## bare AlN(10-10) surface, C atom (bonded to O and Mo; C-O 1.21 Å, C-Mo 1.95 Å; one of 2 alike) of intact adsorbed Mo(CO)6, θ = 1.08 nm⁻²
HSE06 ΔSCF on r2SCAN+rVV10 geometries results
remark: not checked against measurements; a bond of the surface opens
core-level C 1s binding-energy shift (relative to C bonded to O and Mo in gaseous hexacarbonylmolybdenum): -2.75 eV

## lone Cu adatom on stepped Zr(0001) at the B step (triangular microfacet)
PBEsol results
distance to the nearest Zr atom (at the step's foot): 2.60 Å
magnitude of its Hirshfeld spin moment (at the step's foot): 0.00 μB